DFT results

## Zn3Hg5Se4Te4 (Cm)
PBEsol results
ΔE_mix vs. P3m1 Zn2SeTe and P3m1 Hg2SeTe: 13.67 meV/atom

## Zn5Hg3Se4Te4 (Cm)
HSE06 results
remark: doubtful: it includes the strain energy of another functional's geometry
ΔE_mix vs. P3m1 Zn2SeTe and P3m1 Hg2SeTe: 15.69 meV/atom